## non-crystalline HfO2 with 6.7 surface OH groups per square nanometer, reaction CoCp(CO)2 → Co(CO)2* + C5H5* (CoCp(CO)2 = dicarbonyl(cyclopentadienyl)cobalt), surface cell area 1.19 nm², p = 10 Pa
transition-state theory on optB88-vdW//r²SCAN+rVV10 results
remark: r2SCAN+rVV10 missed its lab check on sticking probabilities; a lower path may exist; one patch of a glass that a learned potential made; the product can fall back, so it assumes a further step that takes 1 s; the saddle may be that of another motion; with estimated vibrations
lg(r_net / s⁻¹) per site, competing pathways excluded, T = 150 °C: -19.2
lg(r_net / s⁻¹) per site, competing pathways excluded, T = 250 °C: -18.2
lg(r_net / s⁻¹) per site, competing pathways excluded, T = 350 °C: -17.4
lg(r_net / s⁻¹) per site, competing pathways excluded, T = 450 °C: -16.9